First-principles data

Crystal, Symmetry, Theory, Result
monoclinic potassium tin cadmium telluride (K2SnCd2Te4), #12, DFT-PBEsol, shear modulus (Hill average) 11.06 GPa; Young's modulus (Hill average) 28.25 GPa; Poisson's ratio (Hill average) 0.277; longitudinal speed of sound in a polycrystal 2.654 km/s; transverse speed of sound in a polycrystal 1.473 km/s
GeSi9, I-4, PET-OMAD-S (machine-learned potential), shear modulus (Hill average) 49.59 GPa; Young's modulus (Hill average) 124.7 GPa; elastic constant C11 142.8 GPa; elastic constant C12 52.18 GPa; elastic constant C13 61.58 GPa; elastic constant C33 133.6 GPa